Calculated properties

zinc-blende GaAs (space group F-43m), Si on As's site, charge -1 by DFT-HSE06 => Si–Ga interatomic distance (4 closest Ga neighbours) 2.38 Å, Si–Ga bond-stretching force constant (4 nearest Ga neighbours) 8.0 eV/Å²
gallium nitride, interstitial silicon atom, charge +4 by DFT-PBEsol => nearest-neighbor Si–Ga distance 2.48 Å, k_stretch(Si–Ga) for the nearest Ga 7.8 eV/Å², d(Si–Ga) for the 2nd closest Ga atom 2.56 Å, Si–Ga stretching force constant for the 2nd nearest Ga atom 6.8 eV/Å²
gallium antimonide, silicon-for-antimony substitution, charge -1 by DFT-PBEsol => Si–Ga interatomic distance (4 closest Ga neighbours) 2.43 Å